Ag2CuAsS4 (space group I-4); the study of doping limits (r2SCAN, against HSE06's band edges); p-type doping limit above the valence-band top: -0.14 eV; n-type doping limit below the conduction-band bottom: 0.52 eV
rhombohedral Na8Bi7SbO24 (space group No. 146); the study of doping limits (r2SCAN, against HSE06's band edges); p-type doping limit above the valence-band top: 2.07 eV; n-type doping limit below the conduction-band bottom: -1.43 eV
Mo4PoTe7 (space group P-3m1); the study of doping limits (r2SCAN+rVV10, against HSE06's band edges); p-type doping limit above the valence-band top: -0.80 eV; n-type doping limit below the conduction-band bottom: -0.75 eV
tetragonal ordered Sn0.2Ge0.8 (space group No. 88); the study of doping limits (r2SCAN+rVV10, against HSE06's band edges); p-type doping limit above the valence-band top: -1.51 eV; n-type doping limit below the conduction-band bottom: -0.57 eV